First-principles data

We ran DFT-r2SCAN on monoclinic Fe7Hf2 in C2/m, monoclinic (strained +2.25% in shear between [100] and [010]) and found that its density of electronic states g(E) within roughly 0.2 eV on either side of the Fermi level is 0.552 states/eV per atom, its degree of spin polarisation around E_F is -16.18 %, its maximum site-projected spin moment is 2.643 Bohr magnetons, its strain energy is 1.886 meV per atom and its shearing stress (τ) is 1.960 GPa.
When monoclinic ordered Ta0.875Nb0.125 in C2/m, monoclinic is calculated with MGGAC, the density of electronic states g(E) within roughly 0.2 eV on either side of the Fermi level is 1.289 states/eV per atom.
When tetragonal CuHfTi in P4/nmm, tetragonal ((110) plane strained biaxially by +0.75%) is calculated with DFT-PBEsol, the density of electronic states g(E) within roughly 0.2 eV on either side of the Fermi level is 0.613 states/eV per atom, the strain energy is 1.042 meV per atom and the direction-averaged in-plane stress σ_ip (positive for tension) is 1.428 GPa.
We ran vdW-DF2 on cubic AuTi3 in Pm-3n, cubic (lattice fixed to that of Zr3Au) and found that its density of electronic states g(E) within roughly 0.2 eV on either side of the Fermi level is 1.791 states/eV per atom.
When tetragonal AuP2Zr in P4/nmm, tetragonal is calculated with DFT-HSE06, the density of electronic states g(E) within roughly 0.2 eV on either side of the Fermi level is 0.278 states/eV per atom.
When trigonal GeHgTe in P3m1, trigonal is calculated with DFT (LDA), the density of electronic states g(E) within roughly 0.2 eV on either side of the Fermi level is 0.308 states/eV per atom and the ⟨v_F⟩ is 7.900 10⁵ m/s.
When rhombohedral Cl6KTc in R-3m, rhombohedral (strained +3.38% in shear between [1-100] and [11-20]) is calculated with GAM, the density of electronic states g(E) within roughly 0.2 eV on either side of the Fermi level is 1.407 states/eV per atom.
We ran DFT-r2SCAN on ReCoSi in P-62m and found that its density of electronic states g(E) within roughly 0.2 eV on either side of the Fermi level is 0.692 states/eV per atom.